- tetragonal Tl₂GaAl₂N₅ (#119): PET-OMat-S+D3(BJ) (machine-learned potential) average volume per atom 13.2 Å³ per atom